| crystal | space group | case | functional | WF [eV] |
|---|---|---|---|---|
| PdPt3(111) surface | Pm-3m | 11.4 Å slab | PBE | 5.5 |